PBE predicts that AsNbO4 (Pnna) has a mean electron effective mass of 1.08 electron masses. r2SCAN gives In3P2As (Cm) a calculated smallest direct gap of 0.748 eV.